Simulation summary

We ran PBEsol+D3(BJ) on neutral V_Ga (site 6 of 7) in Ga7PSb6 (space group P1) (28-atom cell, μi = μi(pure element)) (remark: doubtful: it includes the strain energy of another functional's geometry) and found that its defect formation enthalpy ΔHf is 2.09 eV.

We ran HSE06 on In_Pd in CuPt-type PdAg (1 of 16 replaced) (remark: doubtful) and found that its density of states N(E) averaged over approximately EF ± 0.4 eV is 0.304 states/eV per atom.

We ran r²SCAN+D4 on P_N in KCN (space group Pmmn) (1 of 8 replaced) and found that its calculated largest energy gap near the Fermi level is 3.619 eV and its calculated energy of the lowest unoccupied state relative to the highest occupied state is 3.619 eV.

When Nb substituting for Te (site 2 of 2) in Ag2Te2O7 (space group Imma) (1 in 8) is calculated with HSE06, the density of states N(E) averaged over approximately EF ± 0.4 eV is 0.163 states/eV per atom.

We ran r²SCAN+SOC on the (100) surface plane of Ir2Sn3 (space group C2/c) (9.9 Å thin film) and found that its vacuum work function is 4.36 eV.

We ran HSE12s on neutral V_H in H4CoO2Br2 (space group C2/m) (27 atoms per supercell) (remark: doubtful: the result may have an error that comes from the set-up or the analysis) and found that its maximum local spin moment is 3.034 μB.

We ran r2SCAN on neutral V_Ir in TaRu3IrCo3 (space group P-4m2) (32 atoms per supercell) and found that its average outward movement of the atoms coordinating the defect site is -0.035 Å and its maximum host-atom displacement is 0.112 Å.

When neutral Al_i in Y8GaAl2 (space group P-1) (33-atom cell, μi = μi(pure element)) is calculated with PET-OMat-S (machine-learned potential), the defect formation enthalpy ΔHf is -0.01 eV.

Experimentally, GaAs0.25Sb0.75 (alloy, F-43m) has a band gap of 0.68 eV (polycrystal, 300 K, optical). When ordered GaAs0.25Sb0.75 (space group P-4m2) is calculated with HSE06, the calculated largest energy gap near the Fermi level is 0.689 eV and the calculated energy of the lowest unoccupied state relative to the highest occupied state is 0.689 eV.

We ran PBEsol on Ta4Ti2SnPb (space group C2) and found that its formation energy is -0.02 eV per atom.

We ran vdW-DF2 on YPd9In2 (space group P4/mmm) and found that its density of states N(E) averaged over approximately EF ± 0.4 eV is 0.679 states/eV per atom.

When Pt_Co in L21 Co2FeAl (1 of 16 replaced) is calculated with LDA (remark: doubtful), the density of states N(E) averaged over approximately EF ± 0.4 eV is 0.713 states/eV per atom and the spin polarisation near the Fermi level is -41.87 %.

When Y4CS3 (space group I4/mmm) is calculated with HSE06, the density of states N(E) averaged over approximately EF ± 0.4 eV is 0.255 states/eV per atom.

We ran r2SCAN on Ga4Al4N7As (space group Cm) and found that its a is 21.95 Å, its cell parameter along the b axis is 3.243 Å and its c is 5.641 Å.

We ran MS-B86bl on Ca4CdAg3 (space group Im-3m) (remark: doubtful: it includes the strain energy of another functional's geometry) and found that its formation energy referenced to the Pm-3m phases of CaAg and CaCd is 13.35 meV per atom.

When Sn4SbP2 (space group R-3m) is calculated with r2SCAN, the C33 is 81.06 GPa, the C44 is 35.32 GPa, the Hill-averaged Poisson ratio is 0.244, the longitudinal wave velocity of the polycrystalline aggregate is 3.917 km/s, the vt (polycrystal) is 2.279 km/s and the Debye temperature from elastic constants is 256.4 K.

We ran BEEF-vdW on neutral V_Yb in YbNi2Si2 (space group I4/mmm) (25-atom cell, μi = μi(pure element)) (remark: doubtful: it includes the strain energy of another functional's geometry) and found that its defect formation enthalpy ΔHf is 3.64 eV.

When ordered Sc6IrTe0.5Se1.5 (space group P-6) is calculated with PBEsol, the formation energy is -0.95 eV per atom.

We ran HSE06 on ordered Cd0.25Zn0.75Se0.5Te0.5 (space group P3m1) and found that its formation energy is -0.67 eV per atom.

We ran HSE06 on MgYNi2Si2 (space group P-3m1) (remark: doubtful: it includes the strain energy of another functional's geometry) and found that its formation energy is -0.67 eV per atom.

We ran r2SCAN on HfSc5Rh4In6 (space group Amm2) and found that its average bond length from Sc to its 12 closest atoms is 3.041 Å.

We ran r2SCAN on ordered YbNi2As1.5P0.5 (space group Amm2) and found that its Debye temperature from elastic constants is 322.9 K.

We ran r2SCAN on the (110) surface plane of Ti2WRh (space group P4/mmm) (6.6 Å thin film) and found that its vacuum work function is 4.53 eV.

We ran vdW-DF2 on the (100) surface plane of PbCdZn2Se4 (space group I-4) (15.3 Å thin film) and found that its EA is 4.20 eV.